Simulation summary

Calculations on a random substitutional alloy of Ge0.371Zn0.629Te in No. 216 with r²SCAN+rVV10 (remark: The cell didn't keep the structure that is given, since its atoms moved up to 1.1 Å from their sites and it was strained by 12%, so its values are those of a distorted form) yield a mean Zn–Te bond distance in the given structure of 2.65 angstrom and a mean Ge–Te bond distance in the given structure of 2.89 angstrom.